Computed values

Q: What does PBEsol on r2SCAN+rVV10 geometries give for a slab model of the orthorhombic Pca21 ZrO2 (100) surface (free-standing, 6 cation layers) (polar axis along c, 2 O replaced by NH on each surface per 26 Å² cell) (remark: not checked against measurements; the bare film is only metastable)?
A: The total-energy change per substitution of NH for O on the bare film, with uptake of NH3 and release of H2O (negative when energetically favoured) is 0.990 eV.

Task: estimate the HSE06 on r2SCAN+rVV10 geometries result for a slab model of the orthorhombic Pca21 HfO2 (001) surface (free-standing, 3 cation layers) (polarization along c, per 26 Å² cell: 2 H2O on each side, 1 H⁺ removed from the positive side and added to the negative side) (remark: not checked against measurements; the bare film is only metastable).
Answer: total adsorption energy E_ads of H2O per cell, referenced to the clean film (negative = exothermic) -7.753 eV